Calculated properties

Calculations on an O atom (bonded to 1 In, 1 Ga and 2 Zn; 2.89 Å from the defect) at interstitial H (charge +1; as a hydroxyl; nearest metals Zn at 2.2 Å, In at 2.6 Å, Ga at 2.7 Å, In at 2.8 Å and Ga at 2.9 Å) in amorphous InGaZnO4 with DFT-r2SCAN (remark: such values missed their lab check; a learned potential made the glass) yield a NQCC C_Q for ¹⁷O of 2.38 MHz and an electric field gradient asymmetry parameter of 0.41.
Calculations on an O atom (bonded to 1 In and 3 Zn at 1.99 to 2.04 Å) in amorphous multicomponent oxide with In, Ga and Zn cations in a mole ratio of 4:2:3 (pristine, quenched model 4) with HSE06 on r2SCAN geometries (remark: such values missed their lab check; a learned potential made the glass) yield a NQCC C_Q for ¹⁷O of -3.99 MHz.
Calculations on an O atom (bonded to 1 In, 1 Ga and 2 Zn at 1.85 to 2.15 Å) in amorphous multicomponent oxide with In, Ga and Zn cations in a mole ratio of 1:3:2 (pristine, quenched model 2) with DFT-r2SCAN (remark: such values missed their lab check; a learned potential made the glass) yield a NQCC C_Q for ¹⁷O of 1.81 MHz and an electric field gradient asymmetry parameter of 0.32.
With LAK on r2SCAN geometries, we obtain for an O atom (bonded to 3 In and 1 Zn; 2.78 Å from the defect) at interstitial H (charge -1; as a hydroxyl; nearest metals In at 2.5 Å, In at 2.6 Å, In at 2.6 Å, Ga at 2.9 Å and In at 3.0 Å) in amorphous multicomponent oxide with In, Ga and Zn cations in a mole ratio of 1:2:1 (remark: such values missed their lab check; a learned potential made the glass; it may ionize in a larger cell; metals trap two of the electrons, and in HSE06 such forms are almost never as stable as charge +1; includes a lasting rearrangement of the glass) a NQCC C_Q for ¹⁷O of 2.10 MHz.
With DFT-r2SCAN, we obtain for an O atom (bonded to 3 In; 3.83 Å from the defect) at an O vacancy holding two H (charge 0; as two H on metals; the missing O was bonded to 3 In; nearest metals In at 1.7 Å, In at 2.3 Å, In at 2.3 Å, In at 3.1 Å and In at 3.6 Å) in amorphous In-Ga-Zn oxide (In:Ga:Zn = 10:1:1) (remark: such values missed their lab check; a learned potential made the glass) a NQCC C_Q for ¹⁷O of 4.45 MHz and an electric field gradient asymmetry parameter of 0.22.
Calculations on an O atom (bonded to 1 In, 1 Ga and 2 Zn; 3.90 Å from the defect) at an O vacancy (charge 0; the missing O was bonded to 1 In, 2 Ga and 1 Zn; nearest metals Ga at 1.6 Å, Ga at 1.7 Å, Zn at 1.8 Å, In at 2.8 Å and Ga at 3.2 Å) in amorphous In-Ga-Zn oxide (In:Ga:Zn = 1:3:6) with DFT-r2SCAN (remark: such values missed their lab check; a learned potential made the glass) yield a NQCC C_Q for ¹⁷O of 3.68 MHz and an electric field gradient asymmetry parameter of 0.13.
Calculations on an O atom (bonded to 4 Ga; 3.25 Å from the defect) at an O vacancy (charge 0; the missing O was bonded to 3 Ga; nearest metals Ga at 1.7 Å, Ga at 1.9 Å, Ga at 3.1 Å, Ga at 3.2 Å and Ga at 3.7 Å) in amorphous Ga2O3 with DFT-r2SCAN (remark: such values missed their lab check; a learned potential made the glass; includes a lasting rearrangement of the glass) yield a NQCC C_Q for ¹⁷O of -2.81 MHz and an electric field gradient asymmetry parameter of 0.70.
With DFT-r2SCAN, we obtain for an O atom (bonded to 2 In and 1 Ga; 2.80 Å from the defect) at interstitial H (charge -1; as H on metal; nearest metals In at 1.9 Å, In at 1.9 Å, In at 2.8 Å, In at 3.0 Å and In at 3.3 Å) in amorphous In-Ga-O with In:Ga = 2:1 (remark: such values missed their lab check; a learned potential made the glass; usually not the lowest form at this charge; includes a lasting rearrangement of the glass) a NQCC C_Q for ¹⁷O of 3.54 MHz and an electric field gradient asymmetry parameter of 0.56.
With LAK on r2SCAN geometries, we obtain for an O atom (bonded to 3 In at 2.07 to 2.16 Å) in amorphous multicomponent oxide with In, Ga and Zn cations in a mole ratio of 5:1:3 (pristine, quenched model 2) (remark: such values missed their lab check; a learned potential made the glass) a NQCC C_Q for ¹⁷O of 3.70 MHz.
Calculations on an O atom (bonded to 3 In and 1 Ga at 1.83 to 2.58 Å) in amorphous In-Ga-O with In:Ga = 1:1 (pristine, quenched model 3) with LAK on r2SCAN geometries (remark: such values missed their lab check; a learned potential made the glass) yield a NQCC C_Q for ¹⁷O of -3.06 MHz.
Calculations on an O atom (bonded to 1 In, 1 Ga and 2 Zn; 3.45 Å from the defect) at interstitial H (charge -1; as a hydroxyl; nearest metals Zn at 2.4 Å, Zn at 2.5 Å, In at 2.7 Å, Zn at 2.8 Å and Zn at 3.3 Å) in amorphous multicomponent oxide with In, Ga and Zn cations in a mole ratio of 1:1:2 with DFT-r2SCAN (remark: such values missed their lab check; a learned potential made the glass; metals trap two of the electrons, and in HSE06 such forms are almost never as stable as charge +1; includes a lasting rearrangement of the glass) yield a NQCC C_Q for ¹⁷O of 2.86 MHz and an electric field gradient asymmetry parameter of 0.48.
With DFT-r2SCAN, we obtain for an O atom (bonded to 2 In and 1 Zn; 3.21 Å from the defect) at an O vacancy holding one H (charge +1; as H on metal; the missing O was bonded to 3 In; nearest metals In at 2.0 Å, In at 2.0 Å, In at 2.2 Å, Ga at 3.5 Å and Zn at 3.7 Å) in amorphous multicomponent oxide with In, Ga and Zn cations in a mole ratio of 3:1:2 (remark: such values missed their lab check; a learned potential made the glass) a NQCC C_Q for ¹⁷O of 3.31 MHz and an electric field gradient asymmetry parameter of 0.54.
With r2SCAN with semicore states, we obtain for an O atom (bonded to 1 In and 3 Zn at 1.88 to 2.09 Å) in amorphous In-Zn-O with In:Zn = 1:2 (pristine, quenched model 2) (remark: such values missed their lab check; a learned potential made the glass) a NQCC C_Q for ¹⁷O of 2.31 MHz.
With HSE06 on r2SCAN geometries, we obtain for an O atom (bonded to 2 In, 1 Ga and 1 Zn; to 3 In and 1 Ga without the defect; 2.82 Å from the defect) at an O vacancy holding one H (charge +1; as H on metal; the missing O was bonded to 1 In, 1 Ga and 1 Zn; nearest metals Zn at 1.7 Å, In at 2.1 Å, Ga at 2.5 Å, Ga at 3.0 Å and Zn at 3.6 Å) in amorphous multicomponent oxide with In, Ga and Zn cations in a mole ratio of 2:1:1 (remark: such values missed their lab check; a learned potential made the glass; includes a lasting rearrangement of the glass) a NQCC C_Q for ¹⁷O of -2.31 MHz.
With LAK on r2SCAN geometries, we obtain for an O atom (bonded to 2 In and 1 Ga; 2.88 Å from the defect) at an O vacancy holding one H (charge -1; as H on metal; the missing O was bonded to 3 In and 1 Ga; nearest metals Ga at 1.6 Å, In at 2.3 Å, In at 2.6 Å, In at 3.0 Å and In at 3.6 Å) in amorphous In-Ga-O with In:Ga = 3:1 (remark: such values missed their lab check; a learned potential made the glass; it may ionize in a larger cell; metals trap two of the electrons, and in HSE06 such forms are almost never as stable as charge +1) a NQCC C_Q for ¹⁷O of 4.13 MHz.
Calculations on an O atom (bonded to 2 In and 2 Zn; 3.38 Å from the defect) at an O vacancy holding one H (charge -1; as H on metal; the missing O was bonded to 2 In and 1 Zn; nearest metals Ga at 1.1 Å, Zn at 1.8 Å, Zn at 2.0 Å, In at 3.3 Å and Zn at 3.4 Å) in amorphous multicomponent oxide with In, Ga and Zn cations in a mole ratio of 3:1:1 with DFT-r2SCAN (remark: such values missed their lab check; a learned potential made the glass; it may ionize in a larger cell; metals trap two of the electrons, and in HSE06 such forms are almost never as stable as charge +1) yield a NQCC C_Q for ¹⁷O of 2.58 MHz and an electric field gradient asymmetry parameter of 0.60.